Simulation summary

zinc blende cadmium(II) sulfide, substitutional Sb on the S site
functional: DFT-HSE06
shortest Sb–S separation, defect charge +5: 2.44 Å
off-center distance of the Sb dopant, charge state +5: 2.06 Å
shortest Sb–S separation, defect charge +3: 2.48 Å
off-center distance of the Sb dopant, charge state +3: 1.53 Å
shortest Sb–S separation, defect charge +1: 2.53 Å
off-center distance of the Sb dopant, charge state +1: 0.72 Å

Sb_Mo point defect in suspended monolayer 2H-MoS2
functional: DFT-HSE06
remark: such sites, shapes and spins missed their lab check
distance from Sb to the nearest S atom, charge state q = +1: 2.48 Å
net atomic charge of Sb from Bader analysis, charge state +1: 1.63 e
spin magnetic moment per supercell, charge state 0: 1 μ_B
distance from Sb to the nearest S atom, charge state q = 0: 2.47 Å
net atomic charge of Sb from Bader analysis, charge state 0: 1.64 e
spin magnetic moment per supercell, charge state -1: 0.0 μ_B